LDA predicts that tetragonal (P42/nmc) ZrO2 with Gd on 12.5% of the cation sites and compensating vacancies on 3.12% of the O sites (clamped to the polar phase's (001) plane at +2% biaxial strain, in its own lowest orientation, one quasi-random Zr28Gd4O62 cell) (remark: not checked against measurements; the tetragonal cell is distorted, and is tetragonal only on average; 4f levels left out) has a calculated energy gap (counting any defect levels) of 3.82 eV.

optB86b-vdW predicts that the AbA–BcB stacking of bilayer MoSSe with its S-Mo-Se sheets in S-to-S contact (ε_biaxial = -2%, registry given bottom first, anions in caps) (remark: not checked against measurements) has a calculated energy gap of 1.03 eV.

HSE06 on r²SCAN+rVV10 geometries predicts that Hf0.5Zr0.5O2 in the polar orthorhombic phase (space group Pca2_1, No. 29) with uncompensated V_O on 3.12% of O sites (uniform switching through the tetragonal structure, (111) film, ε_biax = 0%, one quasirandom Hf16Zr16O62 cell) has a calculated energy gap (at the transition state) of 1.99 eV.

HSE06 on r²SCAN+rVV10 geometries gives w-Al0.75Sc0.25N with 6.25% Zr and 2.08% compensating vacancies on the cation sublattice (ε = +2% (biaxial), (0001) film, Al32Sc12Zr3N48 SQS supercell, collective wurtzite-to-wurtzite inversion via the layered-hexagonal geometry) a calculated energy gap (at the transition state) of 2.71 eV.

HSE06 on r²SCAN+rVV10 geometries gives polar orthorhombic (Pca21) HfO2 with Sc on 6.25% of the cation sites and compensating vacancies on 1.56% of the O sites ((001) film at -1% biaxial strain, one quasi-random Hf30Sc2O63 cell, uniform polarization reversal with oxygen crossing the cation planes, through Pbcm) a calculated energy gap (at the transition state) of 4.74 eV.

HSE06 on r²SCAN+rVV10 geometries predicts that B3-type GaN with cation-site occupancies of 8.33% Li and 8.33% P (no applied stress, one SQS realization with cell contents Ga40Li4P4N48) (remark: this method missed its lab check) has a calculated energy gap (counting any defect levels) of 2.02 eV.

HSE06 on r²SCAN+rVV10 geometries predicts that ZrO2 with the monoclinic P21/c structure and dual cation substitution by Sr (3.12%) and W (3.12%) (no applied stress, one SQS realization with cell contents Zr30SrWO64) (remark: not checked against measurements) has a calculated energy gap (counting any defect levels) of 3.83 eV.

HSE06 on r²SCAN+rVV10 geometries predicts that Ca-doped wurtzite ZnO with Ca on 25% of cation sites (ε = -2% (biaxial), (0001) film, Zn36Ca12O48 SQS supercell, collective wurtzite-to-wurtzite inversion via the layered-hexagonal geometry) has a calculated energy gap (at the transition state) of 3.10 eV.